First-principles data

* trigonal YbGd2In3 (space group P-3m1, trigonal): PET-OMat-S (machine-learned potential) (remark: doubtful: the cell and its end members may not have kept one structure) ΔH_mix relative to YbIn (Pm-3m) and GdIn (Pm-3m) -0.328 meV per atom
* trigonal Yb2GdIn3 (space group P-3m1, trigonal): PBEsol+SOC (remark: doubtful: the cell and its end members may not have kept one structure) ΔH_mix relative to YbIn (Pm-3m) and GdIn (Pm-3m) 2.731 meV per atom